DFT results

Q: What does HSE06 give for complex of one oxygen vacancy and 2 fluorine atoms near the a-Al₂O₃/a-InGaZn₄O₇ interface (0.2 Å into the a-Al₂O₃ from interface 1) (remark: one site in one model; a metastable level; the glass itself may hold the carrier; this method missed its lab check)?
A: The transition level above valence band of amorphous InGaZn4O7 (+2/+1) is 0.70 eV and the transition level above valence band of amorphous InGaZn4O7 (+1/0) is 0.65 eV.

Q: What does TASK give for complex of one oxygen vacancy and 2 hydrogen atoms near the a-HfO₂/a-InGaZn₄O₇ interface (0.6 Å into the a-InGaZn₄O₇ from interface 1) (remark: one site in one model; one charge is only metastable; the same calculation in HSE06 missed its lab check)?
A: The transition level above valence band of amorphous InGaZn4O7 (+2/+1) is 3.95 eV.